InGaZnO4 with an amorphous structure, Zn atom (bonded to 4 O and 1 H; to 5 O without the defect; 1.80 Å from the defect) at an O vacancy holding two H (charge 0; as two H on metals; the missing O was bonded to 2 In, 1 Ga and 1 Zn; nearest metals Ga at 2.1 Å, In at 2.2 Å, Zn at 2.3 Å, In at 2.5 Å and Zn at 3.2 Å)
functional: r²SCAN
remark: such values missed their lab check; a learned potential made the glass; the sign means little, as η is near 1
⁶⁷Zn NQCC (C_Q): -19.2 MHz
electric-field-gradient (EFG) asymmetry η: 0.96

amorphous In-Ga-Zn oxide (In:Ga:Zn = 3:1:2), Zn atom (bonded to 5 O at 1.96 to 2.21 Å), defect-free, quenched sample 4
functional: HSE06 on r2SCAN geometries
remark: such values missed their lab check; a learned potential made the glass
⁶⁷Zn NQCC (C_Q): -21.2 MHz

a-InGaZnO (In:Ga:Zn = 2:1:1), Zn atom (bonded to 4 O and 1 H; to 5 O without the defect; 2.16 Å from the defect) at an O vacancy holding one H (charge +1; as H on metal; the missing O was bonded to 2 In, 1 Ga and 1 Zn; nearest metals In at 2.1 Å, Zn at 2.2 Å, In at 2.2 Å, Ga at 2.5 Å and Zn at 3.0 Å)
functional: r²SCAN
remark: such values missed their lab check; a learned potential made the glass
⁶⁷Zn NQCC (C_Q): 23.8 MHz
electric-field-gradient (EFG) asymmetry η: 0.44

amorphous In-Ga-Zn oxide (In:Ga:Zn = 1:3:6), Zn atom (bonded to 4 O; 2.95 Å from the defect) at an O vacancy holding one H (charge -1; as H on metal; the missing O was bonded to 1 In and 2 Zn; nearest metals Zn at 1.8 Å, In at 2.1 Å, Zn at 2.8 Å, Zn at 2.8 Å and Zn at 3.0 Å)
functional: HSE06 on r2SCAN geometries
remark: such values missed their lab check; a learned potential made the glass; it may ionize in a larger cell; metals trap two of the electrons, and in HSE06 such forms are almost never as stable as charge +1
⁶⁷Zn NQCC (C_Q): -19.7 MHz

amorphous indium-zinc oxide (1:2 In:Zn), Zn atom (bonded to 4 O; 2.47 Å from the defect) at an O vacancy holding two H (charge +2; as one H on metal and a hydroxyl; the missing O was bonded to 2 In and 2 Zn; nearest metals Zn at 2.0 Å, In at 2.1 Å, In at 2.6 Å, Zn at 3.0 Å and Zn at 3.0 Å)
functional: LAK on r2SCAN geometries
remark: such values missed their lab check; a learned potential made the glass
⁶⁷Zn NQCC (C_Q): 34.5 MHz

amorphous In-Ga-Zn oxide (In:Ga:Zn = 5:1:6), Zn atom (with a share of the trapped electrons; neighbours O at 1.91, 2.12 and 2.13 Å; nearest metal Zn at 2.39 Å; 4.11 Å from the defect) at interstitial H (charge -1; as a hydroxyl; nearest metals Zn at 2.3 Å, Zn at 2.4 Å, Zn at 2.8 Å, Zn at 2.8 Å and In at 2.8 Å)
functional: r²SCAN
remark: such values missed their lab check; a learned potential made the glass; it may ionize in a larger cell; metals trap two of the electrons, and in HSE06 such forms are almost never as stable as charge +1; includes a lasting rearrangement of the glass
⁶⁷Zn NQCC (C_Q): -23.0 MHz
electric-field-gradient (EFG) asymmetry η: 0.30

amorphous In-Zn oxide (In:Zn = 1:5), Zn atom (bonded to 3 O and 1 H; to 4 O without the defect; 1.81 Å from the defect) at an O vacancy holding one H (charge +1; as H on metal; the missing O was bonded to 4 Zn; nearest metals Zn at 2.0 Å, Zn at 2.1 Å, Zn at 2.2 Å, Zn at 2.6 Å and Zn at 3.6 Å)
functional: HSE06 on r2SCAN geometries
remark: such values missed their lab check; a learned potential made the glass; includes a lasting rearrangement of the glass
⁶⁷Zn NQCC (C_Q): -26.4 MHz

amorphous gallium-zinc oxide (1:1 Ga:Zn), Zn atom (bonded to 4 O at 1.89 to 2.01 Å), defect-free, melt-quenched sample 2
functional: r2SCAN with semicore states
remark: such values missed their lab check; a learned potential made the glass
⁶⁷Zn NQCC (C_Q): 17.7 MHz